r2SCAN run on AuCu3-type ThSn3 [Pm-3m] finished: magnetic moment = 0.00 μB per atom
r2SCAN run on W3O6(BO3)2 [#147] finished: magnetic moment = 0.00 μB per atom